compound & space group & case & theory & valence band maximum below the vacuum level [eV] \\
\hline
AgNCO & P21/m & sheet, 1 layer & GAM & 7.2 \\